Calculated properties

USb (space group Fm-3m), (001)-oriented surface, 12.2 Å slab by PBEsol+SOC -> density of states within about 0.2 eV of the Fermi level 2.913 states/eV per atom, largest spin moment on one atom 2.142 μB, largest orbital moment on one atom, in size 2.851 μB
YCuPb (space group P63mc), (10-10)-oriented surface, 7.9 Å slab by r2SCAN -> density of states within about 0.2 eV of the Fermi level 0.522 states/eV per atom
TaNb2Mo2Si10 (space group Fmmm), neutral Si vacancy defect (Vac_Si) (next to 2 Mo, 5 Si and 3 Ta), relative to the pure elements, supercell of 45 atoms by PET-OMat-S (machine-learned potential) -> defect formation energy 2.77 eV
Sc6WSb2 (space group P-62m), (10-10) surface, 13.1 Å film by PBEsol -> surface energy 1.11 J/m²
InGeTe3 (space group P21/m), (010) surface, 4.2 Å film by r2SCAN -> surface energy 0.19 J/m²
Mg2Hg2STe3 (space group Pm) by PET-OMat-S (machine-learned potential) -> shear modulus (Hill average) 11.94 GPa, Young's modulus (Hill average) 32.23 GPa, highest zone-centre vibration of the computed cell 342.9 cm⁻¹, energy of mixing from Mg4STe3 and Hg4STe3 in the R3m structure 7.378 meV/atom, Poisson's ratio (Hill average) 0.350, longitudinal speed of sound in a polycrystal 3.074 km/s
CdSiP2 (space group I-42d), (110) surface, 18.0 Å film by HSE06 -> mean distance to the nearest neighbour 2.312 Å, distance between the film's outermost nuclei 17.09 Å, shortest distance between two atoms 2.130 Å
Mg8SbAs3N2 (space group Amm2) by r²SCAN+D4 (remark: doubtful: it includes the strain energy of another functional's geometry) -> energy of formation -0.72 eV per atom
PdCoO2 delafossite, Si substituting for Co (Si_Co), 1/7 substitution by r²SCAN+rVV10 -> density of states within about 0.4 eV of the Fermi level 0.310 states/eV per atom
Mg2Ga (space group P-62m), Li substituting for Mg (Li_Mg) (next to 6 Ga and 6 Mg), 1/24 substitution by WC (remark: doubtful: it includes the strain energy of another functional's geometry) -> substitution energy -0.37 eV
Ta4WMo (space group P4/mmm), (110)-oriented surface, 4.5 Å slab by r2SCAN (remark: doubtful) -> density of states within about 0.2 eV of the Fermi level 1.116 states/eV per atom
wolframite-type ScNbO4 (space group P2/c), (110) surface, 3.7 Å film by HSE12s (remark: doubtful: it includes the strain energy of another functional's geometry) -> surface energy 1.18 J/m²
In3GaN2As2 (space group Cm) by PBEsol -> volume 19.7 Å³ per atom
CaAu2Si2 (space group I4/mmm) by HSE06 -> density of states within about 0.2 eV of the Fermi level 0.223 states/eV per atom
GaAl2PSb2 (space group P1), neutral Al vacancy defect (Vac_Al) (site 4 of 4), 24-atom simulation cell by TASK -> calculated widest gap near the Fermi level 0.510 eV, calculated gap between filled and empty levels 0.000 eV
MgCoGe (space group P4/nmm), (100)-oriented surface, 9.6 Å slab by r2SCAN -> mean distance to the nearest neighbour 2.426 Å, distance between the film's outermost nuclei 8.126 Å, shortest distance between two atoms 2.284 Å
LaCuIn2 (space group Cmcm) by r2SCAN -> calculated band gap 0.00 eV
La4Sn3 (space group I-43d) by PBEsol -> Poisson's ratio (Hill average) 0.266
TiCuSn4 (space group P4/mcc), (101) surface, 8.4 Å film by HSE06 -> work function 4.16 eV
Fr3IrF6 (space group Fm-3m) by PBEsol (remark: without LO-TO splitting) -> top optical phonon 544 cm⁻¹
SrLaCo (space group Cmcm) by PET-OMat-S (machine-learned potential) (remark: without LO-TO splitting) -> top optical phonon 247 cm⁻¹
Ba2SrCaTe4 (space group P2/m) by r2SCAN -> volume 39.5 Å³ per atom
beta-CuCNS (space group P63mc), Hf substituting for Cu (Hf_Cu), 1/8 substitution by MS-B86bl (remark: doubtful: it includes the strain energy of another functional's geometry) -> substitution energy 2.04 eV
Ti2Co (space group I4/mcm), (100) surface, 11.6 Å film by HSE06 -> work function 2.88 eV
La5In3O (space group Fmmm), Zn substituting for In (Zn_In) (9-fold site), 1/12 substitution by PBEsol -> substitution energy 0.72 eV
Pb5SSe4 (space group I4/m), (100)-oriented surface, 9.6 Å slab by PBEsol -> surface energy 0.35 J/m²
K2CaBr4 (space group C2/m), (100)-oriented surface, 12.2 Å slab by HSE06 -> mean distance to the nearest neighbour 3.024 Å, distance between the film's outermost nuclei 10.18 Å, shortest distance between two atoms 2.888 Å
Ni8Sb (space group I4/mmm), (001)-oriented surface, 7.2 Å slab by PBEsol+DMFT -> calculated band gap 0.00 eV
Sr2AuAg3Al4 (space group P-4m2), neutral Sr interstitial, 30-atom cell, from the pure elements by r²SCAN-L (remark: doubtful: it includes the strain energy of another functional's geometry) -> defect formation energy 2.92 eV
Ga8N7P (space group Cm), neutral N vacancy (site 4 of 5), 32-atom cell by LDA -> calculated widest gap near the Fermi level 0.613 eV, calculated gap between filled and empty levels 0.000 eV
Ir2CoPt (space group P4mm) by PBEsol -> longitudinal speed of sound in a polycrystal 5.229 km/s, transverse speed of sound in a polycrystal 2.966 km/s, elastic Debye temperature 413.0 K
Ca4Mg4Si3Ge (space group I4mm) by LDA (remark: doubtful: it includes the strain energy of another functional's geometry) -> energy of mixing from CaMgGe and CaMgSi in the P4/nmm structure 0.038 meV/atom